Calculated properties

Nb4Ni3 (P6/mmm, hexagonal)
functional: DFT (r2SCAN)
remark: the magnetic order is undecided
total magnetic moment per atom: 0.00 μB per atom

cubic Laves phase TaCr2
functional: r2SCAN+rVV10
total magnetic moment per atom: 0.00 μB per atom

rock-salt lutetium monotelluride
functional: DFT (r2SCAN)
total magnetic moment per atom: 0.00 μB per atom

BaSeF (Cmce)
functional: DFT (r2SCAN)
total magnetic moment per atom: 0.00 μB per atom

WO3 (tungsten(VI) oxide) (P21/c, monoclinic)
functional: r2SCAN+rVV10
total magnetic moment per atom: 0.00 μB per atom

Zr5Bi (R32, rhombohedral)
functional: DFT (r2SCAN)
total magnetic moment per atom: 0.00 μB per atom

Cd2SeS (P3m1, trigonal)
functional: hybrid DFT (HSE06)
total magnetic moment per atom: 0.00 μB per atom

Tl2MoF6 (P-3m1, trigonal)
functional: r2SCAN+U
remark: the magnetic order is undecided
total magnetic moment per atom: 0.22 μB per atom

KAu(SO4)2 (C2/c, monoclinic)
functional: r2SCAN+rVV10
total magnetic moment per atom: 0.00 μB per atom

Cr4SnS8 (F-43m, cubic)
functional: DFT (r2SCAN)
total magnetic moment per atom: 0.00 μB per atom

LiYSiO4 (P21/c, monoclinic)
functional: hybrid DFT (HSE06)
total magnetic moment per atom: 0.00 μB per atom

Sr7Mo4O19 (C2/m, monoclinic)
functional: r2SCANh
total magnetic moment per atom: 0.00 μB per atom

Dy2O2(CO3) (Cmcm, orthorhombic)
functional: DFT (r2SCAN)
remark: 4f moments left out
total magnetic moment per atom: 0.00 μB per atom

ScAl3N4 (Cm)
functional: DFT (r2SCAN)
total magnetic moment per atom: 0.00 μB per atom

Tm(SeO3)F (P21/c, monoclinic)
functional: r2SCAN+rVV10
remark: 4f moments left out
total magnetic moment per atom: 0.00 μB per atom

Sr2SeS (R-3m, rhombohedral)
functional: hybrid DFT (HSE06)
total magnetic moment per atom: 0.00 μB per atom

Zn3Al2Te6 (C2)
functional: DFT (r2SCAN)
total magnetic moment per atom: 0.00 μB per atom

HgZnS2 (P3m1, trigonal)
functional: hybrid DFT (HSE06)
total magnetic moment per atom: 0.00 μB per atom

BiGaTeO6 (P-31c, trigonal)
functional: hybrid DFT (HSE06)
total magnetic moment per atom: 0.00 μB per atom

TaV2C (Cmcm)
functional: DFT (r2SCAN)
total magnetic moment per atom: 0.00 μB per atom

Pr2Er3Se6 (C2/m, monoclinic)
functional: r2SCAN+rVV10
remark: 4f moments left out
total magnetic moment per atom: 0.00 μB per atom

Ag4GeO4 (silver orthogermanate) (P42/n, tetragonal)
functional: DFT (r2SCAN)
total magnetic moment per atom: 0.00 μB per atom

NbCu2 (P6/mmm, hexagonal)
functional: DFT (r2SCAN)
total magnetic moment per atom: 0.00 μB per atom

CaRhAs2 (Cmcm, orthorhombic)
functional: r2SCAN+rVV10
total magnetic moment per atom: 0.00 μB per atom